Computed values

[r2SCAN+rVV10] initially bare NiSi(010), in the setting Pnma, whose b is the shortest axis, after adsorbing 7.1 Br per nm², 1.13 nm² cell (remark: a rebuilt layer, which a real surface needn't reach; from a provisional projection; the starting surface has a lower form): avg. ICOHP of intact Si–Ni/Si–Si back bonds, before modification, surface Si binding 1 added Br = -2.22 eV, mean ICOHP of the retained back-bonds between surface Si bound to 1 newly introduced Br and its Ni and Si neighbours, following modification = -2.29 eV